Crystal  Symmetry  Theory  Theoretical band gap [eV]
B6GaO18Sr6Y  R-3, no. 148  HSE  6.5